Computed values

According to rigid-ion Morse (force field), Ba3ZrTi2O9 (P4/mmm) (+4.5% shear strain between [100] and [001]) has an E_strain of 9.423 meV atom⁻¹ and a shearing stress (τ) of 4.968 GPa. At the PET-OMat-S (machine-learned potential) level, perovskite cesium cadmium fluoride (+3% biaxial strain in the (111) plane) shows an E_strain of 8.244 meV atom⁻¹ and a half-trace of the in-plane stress tensor (compression negative) of 2.280 GPa. At the SevenNet-0 (machine-learned potential) level, HfNbTi2O8 (P422) (-2.4% biaxial strain in the (100) plane, other dimensions held) (remark: doubtful: the cells may differ in a second way, such as a distortion that only some of them made, so their differences needn't come from the stated change) shows an E_strain of 18.66 meV atom⁻¹ and a half-trace of the in-plane stress tensor (compression negative) of -13.31 GPa. At the SevenNet-0 (machine-learned potential) level, a sheet of MnFeTe2 (+2% uniaxial strain in its plane, at right angles to a shortest lattice vector, other dimensions held) shows an E_strain of 1.825 meV atom⁻¹ and a 2D uniaxial stress σ (positive in tension) of 0.815 N/m. According to PET-OMat-S (machine-learned potential), cobalt pentlandite (Co9S8) (-3% uniaxial strain along [001], other dimensions held) has an E_strain of 8.303 meV atom⁻¹ and a uniaxial stress (tension positive) of -6.861 GPa. At the PET-OMat-S (machine-learned potential) level, LaB6 (lanthanum hexaboride) (Pm-3m, cubic) (+3% biaxial strain in the (001) plane) shows an E_strain of 26.53 meV atom⁻¹ and a half-trace of the in-plane stress tensor (compression negative) of 13.10 GPa. At the PET-OMat-S (machine-learned potential) level, Si5C3Ge2 (Cm, monoclinic) (+3.6% uniaxial strain along [001]) shows an E_strain of 9.992 meV atom⁻¹ and a uniaxial stress (tension positive) of 4.775 GPa. At the r2SCAN+D4 level, LiBiO2 (P4mm, tetragonal) (+4.5% biaxial strain in the (100) plane) (remark: doubtful: the cell's symmetry or starting geometry may have kept it from a lower structure) shows an E_strain of 1.254 meV atom⁻¹ and a half-trace of the in-plane stress tensor (compression negative) of 0.501 GPa. At the PET-OMat-S+D3(BJ) (machine-learned potential) level, ordered GaTe0.25Se0.75 (P3m1, trigonal) (+1.5% shear strain between [1-100] and [0001]) shows an E_strain of 0.155 meV atom⁻¹ and a shearing stress (τ) of 0.131 GPa. According to PET-MAD-S 1.6 (machine-learned potential), GeSi5C5Sn (Cm, monoclinic) (+2.4% shear strain between [100] and [010]) has an E_strain of 2.391 meV atom⁻¹ and a shearing stress (τ) of 2.563 GPa. According to PET-OMat-S (machine-learned potential), ScCo4Si (P-6m2, hexagonal) (+2.4% biaxial strain in the (0001) plane) has an E_strain of 10.10 meV atom⁻¹ and a half-trace of the in-plane stress tensor (compression negative) of 5.047 GPa. According to DFT (PBE), Ti2SeS (Pmm2) (+1.2% biaxial strain in the (010) plane) has an E_strain of 3.828 meV atom⁻¹ and a half-trace of the in-plane stress tensor (compression negative) of 3.132 GPa. According to DFT (PBEsol), rhombohedral AgBiSe2 (R-3m) (+2.4% biaxial strain in the (11-20) plane) has an E_strain of 7.778 meV atom⁻¹ and a half-trace of the in-plane stress tensor (compression negative) of 2.056 GPa. According to PBE+D3(BJ), WZ aluminum arsenide (+1% biaxial strain in the (0001) plane) has an E_strain of 2.188 meV atom⁻¹ and a half-trace of the in-plane stress tensor (compression negative) of 1.557 GPa. According to DFT (PBEsol), CdHg2Zn3O6 (Cm) (-1.5% biaxial strain in the (100) plane) has an E_strain of 2.194 meV atom⁻¹ and a half-trace of the in-plane stress tensor (compression negative) of -1.536 GPa. At the MACE-MPA-0 (machine-learned potential) level, SiO2 (silica) (P6222, hexagonal) (+3% biaxial strain in the (10-10) plane, other dimensions held) shows an E_strain of 24.24 meV atom⁻¹ and a half-trace of the in-plane stress tensor (compression negative) of 8.795 GPa. At the PET-MAD-S 1.6+D3(BJ) (machine-learned potential) level, 2H-tungsten diselenide (+3% biaxial strain in the (0001) plane) shows an E_strain of 25.19 meV atom⁻¹ and a half-trace of the in-plane stress tensor (compression negative) of 6.113 GPa. According to SevenNet-0 (machine-learned potential), a sheet of CoCl2 (cobalt chloride) (+1.5% uniaxial strain along a shortest lattice vector, other dimensions held) has an E_strain of 1.002 meV atom⁻¹ and a 2D uniaxial stress σ (positive in tension) of 0.590 N/m. At the PET-MAD-S 1.6 (machine-learned potential) level, ordered W0.5Mo0.5Al5 (P312, trigonal) (+1% uniaxial strain along [1-100], other dimensions held) shows an E_strain of 1.011 meV atom⁻¹ and a uniaxial stress (tension positive) of 2.127 GPa. According to PET-OMat-S (machine-learned potential), ordered W0.2Mo0.8 (I4/m, tetragonal) (+1% biaxial strain in the (100) plane) has an E_strain of 4.256 meV atom⁻¹ and a half-trace of the in-plane stress tensor (compression negative) of 4.256 GPa. According to MACE-MPA-0+D3(BJ) (machine-learned potential), In3Al2As5 (Cm) (+3% biaxial strain in the (100) plane, other dimensions held) has an E_strain of 20.84 meV atom⁻¹ and a half-trace of the in-plane stress tensor (compression negative) of 3.992 GPa. At the MACE-MPA-0 (machine-learned potential) level, Cd3Mn2Te5 (R-3m) (+0.75% uniaxial strain along [11-20]) (remark: not the ground state) shows an E_strain of 0.222 meV atom⁻¹ and a uniaxial stress (tension positive) of 0.350 GPa. According to DFT (PBEsol), Sn5SSe4 (R-3m) (+1% biaxial strain in the (0001) plane, other dimensions held) has an E_strain of 1.916 meV atom⁻¹ and a half-trace of the in-plane stress tensor (compression negative) of 1.214 GPa. At the DFT-LDA level, ordered Sc0.5Al0.5N (C2/m, monoclinic) (+1% biaxial strain in the (001) plane) shows an E_strain of 2.890 meV atom⁻¹ and a half-trace of the in-plane stress tensor (compression negative) of 4.732 GPa. At the PET-MAD-S 1.6 (machine-learned potential) level, ordered Hg0.5Zn0.5Se0.5Te0.5 (R3m, rhombohedral) (-3% biaxial strain in the (10-10) plane, other dimensions held) shows an E_strain of 19.00 meV atom⁻¹ and a half-trace of the in-plane stress tensor (compression negative) of -3.728 GPa. At the PET-OMat-S (machine-learned potential) level, ordered In0.5Ga0.5AlO3 (Cm, monoclinic) (+1.5% uniaxial strain along [001], other dimensions held) (remark: doubtful: it relaxed to a cell whose proportions differ from the given one's by over 8%) shows an E_strain of 2.303 meV atom⁻¹ and a uniaxial stress (tension positive) of 4.414 GPa. According to MACE-MPA-0 (machine-learned potential), CoPdNi (P3m1, trigonal) (+1.5% biaxial strain in the (11-20) plane) has an E_strain of 5.960 meV atom⁻¹ and a half-trace of the in-plane stress tensor (compression negative) of 4.928 GPa. At the r2SCAN meta-GGA level, Sr2AlTaO6 (P4/mmm) (+1.5% biaxial strain in the (001) plane) shows an E_strain of 6.434 meV atom⁻¹ and a half-trace of the in-plane stress tensor (compression negative) of 5.756 GPa. At the PET-OMat-S (machine-learned potential) level, Rh2Ni3Al10 (P4/mmm, tetragonal) (+4.5% biaxial strain in the (001) plane, other dimensions held) shows an E_strain of 44.05 meV atom⁻¹ and a half-trace of the in-plane stress tensor (compression negative) of 9.043 GPa. According to PET-OMat-S (machine-learned potential), HfTi3AlN3 (P-3m1, trigonal) (+3.6% uniaxial strain along [0001]) has an E_strain of 12.14 meV atom⁻¹ and a uniaxial stress (tension positive) of 9.020 GPa. According to DFT (PBEsol), HgB2TiO6 (R-3, rhombohedral) (+1.5% biaxial strain in the (0001) plane, other dimensions held) has an E_strain of 5.461 meV atom⁻¹ and a half-trace of the in-plane stress tensor (compression negative) of 5.978 GPa. According to GFN1-xTB (tight binding), ordered NiGe0.125Si0.875 (Pm, monoclinic) (-2% biaxial strain in the (100) plane) (remark: doubtful: it relaxed to a cell whose proportions differ from the given one's by over 8%) has an E_strain of 3.516 meV atom⁻¹ and a half-trace of the in-plane stress tensor (compression negative) of -2.108 GPa.